Compound; System; Functional; Remark; Trap energy ET − EV for the +2/+1 transition, with EV of 4H-SiC [eV]; +2/+1 transition level below the CBM of 4H-SiC [eV]; +2/+1 CTL referenced to the VBM of amorphous SiO2 [eV]; Thermodynamic transition level (+2/+1), energy below the conduction band minimum of amorphous SiO2 [eV]
a Si vacancy near the interface of SiO2 on 4H-SiC(11-20); 0.7 Å into the 4H-SiC from interface 1, at a site bonded to 3 C + 1 O; DFT-HSE06; "one site in one model; the defect moves or rebonds away from this site; includes a wider rearrangement of the stack; this method missed its lab check"; 1.43; 1.70; 3.84; 3.63